DFT results

## Ba2Sr2As2O (space group I4/mmm)
TASK results
orientationally averaged effective hole mass (harmonic average): 0.396 m0

## LaSi2NbO8 (space group I-4m2)
DFT-PBEsol results
remark: doubtful
orientationally averaged effective hole mass (harmonic average): 1.256 m0